| crystal | system | functional | remark | dipolar hyperfine coupling constant of ¹⁸¹Ta (T in A∥ = a_iso + 2T) [MHz] |
|---|---|---|---|---|
| ferroelectric orthorhombic hafnium(IV) oxide | Y_{Hf}–Ta_{Hf} complex, charge +1, spin 1/2, about C1 symmetry, nucleus: Ta with 7 O at 1.92 to 2.25 Å, part of the defect, 4.84 Å from the atom with the most spin | r2SCAN on HSE06 geometries | transition-metal guests' couplings missed their lab check; the electron may be partly the host's own; the isotropic part lacks core polarization; in a test radical the isotropic part was over 25% off the all-electron value | 0.21 |